Simulation summary

## Sn5SeTe4 [R-3m]
GGA-PBEsol results
atomic volume: 30.1 Å³/atom

## tetragonal CsTlFBr [P4mm, No. 99]
GGA-PBE results
mean electronic dielectric constant ε∞: 3.134

## LaYLu2O6 [P-3m1]
GGA-PBE results
calculated electronic band gap: 3.17 eV

## CuBr, 2D sheet, on the lattice of CuI
rSCAN results
ionization potential: 5.38 eV

## hexagonal ordered Sn₀.₂₅Ge₀.₇₅ [P6̄m2, No. 187], +2% biaxial strain in the (0001) plane
GFN1-xTB (tight binding) results
atomic volume: 27.0 Å³/atom

## orthorhombic Ga₃P₂As [Imm2, No. 44]
PBEsol+SOC results
directionally averaged hole effective mass (harmonic mean): 0.144 m0

## trigonal Cs₂PtC₂ [P3̄m1, No. 164], -1.5% biaxial strain in the (10-10) plane
GGA-PBE results
me*: 0.31 m0

## orthorhombic Ga₃PAs₂ [Imm2, No. 44], -2.25% uniaxial strain along [001]
GGA-PBE results
total energy per atom referenced to zero strain: 2.870 meV atom⁻¹
uniaxial stress (+ tensile, − compressive): -1.763 GPa

## monoclinic NiBi₂ [C2/m, No. 12]
SevenNet-0 (machine-learned potential) results
atomic volume: 23.9 Å³/atom

## monoclinic ordered Ge₀.₂₅Sn₀.₇₅S₁.₂₅Se₀.₇₅ [Pm, No. 6], +0.8% biaxial strain in the (001) plane
PET-MAD-S 1.6+D3(BJ) (machine-learned potential) results
atomic volume: 23.4 Å³/atom

## trigonal ordered In₀.₅Al₀.₅N [P3m1, No. 156], +2% biaxial strain in the (11-20) plane, other dimensions held
PBE+D3(BJ) results
calculated electronic band gap: 0.78 eV
observed: In0.5Al0.5N (alloy, wurtzite, P63mc): optical gap 2.56 eV (film, sputtered on sapphire, degenerate n-type 10^20-10^21 cm-3, Burstein-Moss shifted)

## monoclinic BaSeTe [Cc, No. 9]
MACE-MPA-0 (machine-learned potential) results
atomic volume: 38.8 Å³/atom